Calculated properties

Calculations on interstitial He in Zr2C (space group P-3m1, no. 164) with r2SCAN yield an effective volume of one added helium atom of 3.4 Å³.